| compound | symmetry | case | functional | remark | density of states at the Fermi level [states/eV per atom] |
|---|---|---|---|---|---|
| alpha-W(111) surface | - | 4.6-Å-thick slab | PBE | doubtful | 0.613 |
| Al4 Au1 Cu1(110) surface | Cmme | 8.8-Å-thick slab | r2SCAN | doubtful | 0.274 |